r2SCAN+rVV10 predicts that the reaction Si2H6(g) → Si2H5* + H* (dissociative adsorption) at two neighbouring top atoms (bare Si and bare Si) on otherwise hydrogen-terminated Si(111) surface (in-plane supercell area 1.15 nm²) (remark: the saddle may be that of another motion) has a TS distance between the two Si atoms that become bonded of 3.52 Å, a d(H–Si) at the TS (bond formed) of 1.75 Å, a transition-state interatomic distance of the Si–H bond broken in the reaction of 1.62 Å and a lower bound on the size of the imaginary frequency along the reaction coordinate at the TS of 41 cm⁻¹.
PBEsol gives Pca2₁ ZrO₂ with 6.25% Ti on the cation sites ((001) film, -2% biaxial strain, Zr₃₀Ti₂O₆₄ SQS cell, homogeneous polarization switching via Pbcm with O crossing the cation planes) (remark: not checked against measurements) an activation barrier for ferroelectric switching of 103.8 meV per formula unit, an energy of the polarization-reversed state with respect to the starting state, for a fixed dopant arrangement of 0.2 meV per formula unit and a ferroelectric polarization P_s along c, half of the total reversal 2P_s of 64.5 μC cm⁻².
transition-state theory on rev-vdW-DF2//r2SCAN+rVV10 gives the reaction OctSH → C8H17S* + H* (by S-H scission; OctSH = 1-octanethiol) on clean Cu(111) surface (1.48 nm² periodic slab, gas held at 10 Pa) (remark: this method missed its lab check on sticking probabilities; assumes that the H is carried off) a base-10 logarithm of the per-site net rate in s⁻¹ at 150 °C, assuming no competing reactions of 4.3, a base-10 logarithm of the per-site net rate in s⁻¹ at 250 °C, assuming no competing reactions of 4.3, a base-10 logarithm of the per-site net rate in s⁻¹ at 350 °C, assuming no competing reactions of 4.2 and a base-10 logarithm of the per-site net rate in s⁻¹ at 450 °C, assuming no competing reactions of 3.9.
ωB97M-V//r2SCAN+rVV10 predicts that the etch step *TiCl2 + HCl(g) → *TiCl2-Cl + H (on 1 O) (HCl splitting its H-Cl bond) on surface-chlorinated rutile-type TiO₂(110) with Cl areal densities of 2.6 nm⁻² (terminal) and 2.6 nm⁻² (bridging) (initial-state bond distances from one Ti at the site: 1.83, 1.84, 1.96 and 2.01 Å to O, 2.47 and 2.50 Å to Cl, surface cell of 1.15 nm²) (remark: not checked against measurements; a higher saddle may lie on the way; includes the strain of a crowded layer; sensitive to the slab's thickness; the saddle covers only a later part of the step) has an activation energy from the adsorbed state of 1.35 eV, a ΔE_TS (relative to the separated reactants) of 0.78 eV and an E_a,overall (largest rise from any state to a later one) of 1.35 eV.
r2SCAN+rVV10 gives the reaction AsH3 → AsH2* + H* on amorphous HfO₂ with 6.7 OH/nm² (in-plane cell area 1.19 nm²) (remark: one patch of a glass that a learned potential made) a d_TS(As–O) of the bond formed in the reaction of 2.01 Å, a d_TS(H–Hf) of the bond formed in the reaction of 2.00 Å, an As–H separation at the saddle point for the bond that breaks of 1.78 Å and a lower bound for the imaginary normal-mode frequency of the first-order saddle point of 284 cm⁻¹.
RPBE//r2SCAN+rVV10 gives the reaction In(acac)2* + F* → In vacancy + InF(acac)2(g) at a top In atom (originally bonded to 6 F) on InF3(01-12) (1.17 nm² cell) (remark: not checked against measurements; a state may be metastable; crowded by its periodic images) an energy cost of releasing the etch product from the surface into the gas phase of 1.05 eV.
r2SCAN with semicore states predicts that an In atom (bonded to 6 O at 2.09 to 2.46 Å) in amorphous In-Ga oxide (In:Ga = 2:1) (defect-free, quenched sample 1) (remark: such values missed their lab check, which had only other elements; a learned potential made the glass) has a QCC C_Q for In-115 of 307 MHz.
one-shot HSE06 on r2SCAN+rVV10 orbitals and geometries predicts that a free-standing HfO₂ slab (parent phase: polar orthorhombic Pca21, orientation: (001), cation layers: 6) (polar axis [001], 1×2 slab with 2 OH⁻ added to the positively poled face and 2 H⁺ to the negatively poled face, 1 Hf replaced by Ba and 1 O removed per 52 Å² cell, Ba in the outermost cation layer of the positively poled face) (remark: not checked against measurements) has a solution energy (taking up rock-salt BaO and giving off monoclinic HfO2) of -1.886 eV per Ba.
RPBE//rev-vdW-DF2 predicts that CH₃CHCH on the Sc/Si-terminated ScSi(010) surface (c < a < b setting) (remark: the same calculation in rev-vdW-DF2 missed its lab check; the program warned about an electronic state) has a formation energy (reference species: CH₄(g), H₂(g)) of 3.14 eV.
transition-state theory on rev-vdW-DF2//r2SCAN+rVV10 predicts that the reaction C2H3O2* + NH3 → AcOH + NH2* at a full inhibitor layer of acetic acid (bound by AcOH + OH* → C2H3O2* + H2O; 0.7 per nm²) on methylated amorphous SiO2 (a model of SiOCH), with 2.8 Si-CH3 and 1.4 OH per nm² (1.45 nm² cell, gas at 10 Pa) (remark: r2SCAN+rVV10 missed its lab check on layers' densities and losses; one patch of a glass that a learned potential made; the slab may have a lower form) has an Arrhenius activation energy at 250 °C, relative to the adsorbed state of 0.50 eV, a log10 of the rate constant from the adsorbed state in s⁻¹ at 250 °C of 7.7, a log10 of the reverse rate constant in s⁻¹ at 250 °C of 9.1 and a log10 of the reaction probability per impingement at T = 250 °C of -7.2.
r2SCAN gives LiLuSn (space group P63mc) a unit-cell parameter a of 9.231 Å and a c of 7.096 Å.
LAK ΔSCF on r2SCAN geometries predicts that a Ga atom (neighbours O at 1.85, 1.86 and 1.93 Å; H at 1.54 Å; nearest metal Ga at 2.86 Å; 1.54 Å from the defect) at interstitial H (charge -1; as H on metal; nearest metals Ga at 1.5 Å, Ga at 2.7 Å, In at 2.8 Å, Ga at 3.0 Å and Ga at 3.0 Å) in amorphous indium gallium zinc oxide with an atomic ratio of In:Ga:Zn = 1:2:1 (remark: not checked against measurements; a learned potential made the glass; usually not the lowest form at this charge; includes a lasting rearrangement of the glass; without the cell's charged background, about 0.2 eV higher per unit of positive charge) has a ΔBE(Ga 2p) relative to the Ga mean in the defect-free film of -0.61 eV.
PBE0-D3(BJ)//ωB97X-D3(BJ) gives the O⁻ + MnBr⁺ ion-pair channel of gas-phase MnOBr under electron impact (remark: not checked against measurements) a minimum energy thermochemically required for the reaction at 0 K of 10.31 eV.
transition-state theory with Eckart tunneling on r2SCAN-D4//ωB97X-D3(BJ) predicts that the gas-phase reaction MoOF4 + Si(OCH3)(OSiH3)3 → MoO(CH3O)F3 + SiF(OSiH3)3 (second reactant: a molecular model of a methoxy group; surface modeled: silica) (remark: not checked against measurements; overstated, as the saddle lies below the reactants) has a log10 of the bimolecular rate constant in cm³/(molecule·s) at 100 °C (high-pressure limit) of -17.9, a log10 of the bimolecular rate constant in cm³/(molecule·s) at 200 °C (high-pressure limit) of -17.8, a log10 of the bimolecular rate constant in cm³/(molecule·s) at 300 °C (high-pressure limit) of -17.6 and a log10 of the bimolecular rate constant in cm³/(molecule·s) at 400 °C (high-pressure limit) of -17.4.
harmonic transition-state theory on rev-vdW-DF2 gives the elementary step cyclo[C(CH₂CH₃)(O)CHCHCHCH]* → (EtCp)* + O* over Rh(211) (remark: this method missed its lab check on barriers) a lg(k_fwd/s⁻¹) at 200 °C of 8.5, a lg(k_fwd/s⁻¹) at 300 °C of 9.3, a lg(k_fwd/s⁻¹) at 400 °C of 9.9 and a log10 of the reverse reaction rate per site in s⁻¹ at unit coverages and 300 °C of -0.4.
RPBE//rev-vdW-DF2 predicts that CH₃Cl* → CH₃* + Cl* on Ni(111) (remark: not checked against measurements) has an energy change of the surface reaction, each species adsorbed on its own of -1.05 eV.
PBEsol gives wurtzite Al₀.₆₇Sc₀.₃₃N doped with 8.33% Y on the cation sites (cell and ions relaxed to zero stress, one Al₂₈Sc₁₆Y₄N₄₈ SQS cell, single ferroelectric domain) (remark: not checked against measurements) a second-order elastic constant C11 of 265 GPa, a second-order elastic constant C12 of 147 GPa, a second-order elastic constant C13 of 131 GPa, a second-order elastic constant C33 of 172 GPa and a second-order elastic constant C44 of 92 GPa.
B2GP-PLYP-D3(BJ)//ωB97X-D3(BJ) predicts that gaseous AlMe2(vinyl) (name: dimethyl(vinyl)aluminium) (remark: not checked against measurements) has an IE_v of 9.76 eV and an adiabatic ionization potential of 8.85 eV.
r2SCAN-D4//PBE0-D3(BJ) gives the gas-phase reaction Al(CH3CH(CH3)O)(CH3)2 → Al(CH3CH(CH3)O)(CH3) + CH3 (remark: not checked against measurements) a molar reaction enthalpy at 298 K of 318.9 kJ mol⁻¹.
HISS gives H_i near the a-Al₂O₃/a-In₃GaZn₂O₈ interface (5.3 Å from interface 1 in a-In₃GaZn₂O₈, bonded to 1 O for q = +1 and to 1 In + 1 Zn for q = -1) (remark: one site in one model; shallow levels aren't counted) a stable charge state across the a-In₃GaZn₂O₈ band gap of 1 e.
HSE06 on r2SCAN geometries gives Na interstitial in a-Ta₃N₅ (charge state +1, E_F at midgap, averaged over the lowest-energy site of each cell) (remark: not checked against measurements; a learned potential made the glass) an incorporation energy relative to an isolated Na atom of -3.62 eV.
r2SCAN gives monoclinic (P21/c) ZrO2 with Zn on 9.38% of the cation sites and compensating vacancies on 4.69% of the O sites (stress-free, one quasi-random Zr29Zn3O61 cell) (remark: not checked against measurements) a calculated band gap (counting any defect levels) of 3.91 eV.
HSE06-D3(BJ)//r2SCAN+rVV10 predicts that the etch reaction MgCl2(s) + CH3OH(g) → MgCl(OCH3)(g) + HCl(g) of bulk MgCl₂ crystal (space group R-3m) (remark: only r2SCAN+rVV10 has a lab check's verdict) has an overall ΔE per removed atom of 3.67 eV.
r2SCAN-D4//ωB97X-D3(BJ) gives the GeH + F⁻ channel of DEA to gaseous GeHF (remark: not checked against measurements) a minimum energy thermochemically required for the reaction at 0 K of 1.99 eV.